Calculated properties

With r²SCAN+rVV10, we obtain for CF2 adsorbed on bare tetragonal W2N(001), of the β-Mo2N type (coverage 0.68 per nm², intact) (remark: the surface is metastable, as it has a lower form; at best metastable, as a reacted form is lower in r2SCAN+rVV10) a shortest bond from adsorbate C to surface W of 2.03 Å and a largest change in C-F bond length on adsorption of 0.028 Å.